Simulation summary

An erbium atom occupying an indium lattice site (site 2 of 2) in ordered In$_{0.4}$Al$_{0.6}$N (R3m) (1 out of 6) was studied in DFT-PBEsol, where its lattice parameter a equals 3.250 angstrom, its c lattice constant equals 40.84 angstrom, its average distance from the dopant site to its 4 nearest neighbors equals 2.149 angstrom and its relative change in mean atomic volume equals 0.504 %.

Within DFT-r2SCAN, SrFeN2 (Cmce) is found to have a lattice parameter a of 5.519 angstrom, a lattice parameter b of 10.97 angstrom, a c lattice constant of 7.355 angstrom, a volumetric mass density of 5.114 g/cm3, an average distance from each atom to its closest neighbor of 1.953 angstrom and a mean Fe–neighbor distance (4 nearest neighbors) of 1.788 angstrom.